First-principles data

Mn2HfZrO6 (R3) was studied in r2SCAN meta-GGA, where its volume equals 12.0 Å³ per atom.
KPdCrF6 (R3) was studied in r2SCAN+U, where its density equals 3.88 g/cm³ and its energy above competing phases equals 34 meV/atom.
La$_{2}$MnVO$_{6}$ (C2/m) (double counting: following, kelvin: 600) was studied in PBEsol+DMFT at 600 K, paramagnetic, where its gap of the paramagnet by DMFT equals 0.9 eV, its paramagnet's largest lasting local moment along one axis by DMFT equals 4.8 μB and its largest instantaneous local moment along one axis by DMFT equals 4.78 μB.
Within r2SCAN meta-GGA, Lu$_{2}$IrIn (Fm$\bar{3}$m) is found to have a density of 12.84 g/cm³, a cohesive energy of 5.23 eV/atom and a states at Fermi level of 0.46 per eV per atom.
Within HSE06 hybrid DFT, SrCrO2 (P4/mmm) is found to have an energy of formation of -2.43 eV per atom.
Lu$_{2}$Co$_{5}$B$_{4}$ (Fmmm) was studied in r2SCAN meta-GGA (remark: the magnetic order is undecided), where its net moment equals 0.02 μB per atom.
YRhTe (Pnma) (treated as non-magnetic) was studied in DFT (PBE), where its density equals 8.19 g/cm³, its cohesive energy equals 5.11 eV/atom and its states at Fermi level equals 0.15 per eV per atom.
Within r2SCAN meta-GGA, Tl3CuF6 (C2/m) is found to have a largest atomic moment of 1.13 μB, a magnetisation of 0.00 T and a lead of parallel spins over the best other order of -36.7 meV per magnetic atom.
Within HSE06 hybrid DFT, BaCu$_{2}$SiS$_{4}$ (I222) is found to have a computed least direct gap of 2.08 eV.
When Si3N4 (β, P63/m) is measured, the bulk modulus is 234 GPa (ceramic, hot-pressed, textured). Within DFT (PBE), Si$_{3}$N$_{4}$ (silicon nitride) (R3c) is found to have a bulk modulus of 219 GPa.
Within r2SCAN meta-GGA, KMn$_{2}$Cl$_{6}$ (Pc) is found to have a net moment of 1.00 μB per atom.
Within DFT (PBE), CsBiCl$_{6}$ (C2/c) is found to have a net moment of 0.00 μB per atom.